Task: estimate the r²SCAN result for monoclinic La₂CuAl₂ (C2/m, #12).
Answer: perceptual lightness L* 82, a* value -1, CIELAB b* 0.00 and CIELAB chroma C* 1

Q: What does r²SCAN give for trigonal Ba₉Pb₃N₂ (P-3m1, #164)?
A: The perceptual lightness L* is 74, the a* value is 3, the CIELAB b* is 5 and the CIELAB chroma C* is 6.

Q: What does r²SCAN give for tetragonal ScZr₂Sn (P4/mmm, #123)?
A: The perceptual lightness L* is 75, the a* value is 2, the CIELAB b* is 0.00 and the CIELAB chroma C* is 2.

Task: estimate the r²SCAN result for tetragonal YPt₇Sn₂Ge₂ (I4/mmm, #139).
Answer: perceptual lightness L* 78, a* value 3, CIELAB b* -3 and CIELAB chroma C* 4

Q: What does r²SCAN give for monoclinic Y₆GeSe₃S₂ (C2/m, #12)?
A: The perceptual lightness L* is 52, the a* value is -4, the CIELAB b* is -5 and the CIELAB chroma C* is 6.

Task: estimate the r²SCAN result for 1H-CaAlSi.
Answer: perceptual lightness L* 70, a* value -9, CIELAB b* -1 and CIELAB chroma C* 9

Task: estimate the r²SCAN result for SrLaAl (P63/mmc).
Answer: perceptual lightness L* 79, a* value 1, CIELAB b* 4 and CIELAB chroma C* 5

Task: estimate the r²SCAN result for hexagonal DyHg₂ (P6/mmm, #191).
Answer: perceptual lightness L* 77, a* value 2, CIELAB b* 6 and CIELAB chroma C* 7

Q: What does r2SCAN+rVV10 give for monoclinic Th₆Si₂PTe₃ (C2/m, #12)?
A: The perceptual lightness L* is 61, the a* value is 0.00, the CIELAB b* is -5 and the CIELAB chroma C* is 5.

Task: estimate the r²SCAN result for tetragonal La₃Ag₂Ga (P4/mmm, #123).
Answer: perceptual lightness L* 79, a* value 0.00, CIELAB b* 4 and CIELAB chroma C* 4

Q: What does r²SCAN give for Sr4Pd2Pt (R-3m)?
A: The perceptual lightness L* is 76, the a* value is -1, the CIELAB b* is 1 and the CIELAB chroma C* is 1.

Task: estimate the r²SCAN result for rhombohedral Pd₂PtSn₄ (R-3m, #166).
Answer: perceptual lightness L* 82, a* value -1, CIELAB b* -2 and CIELAB chroma C* 2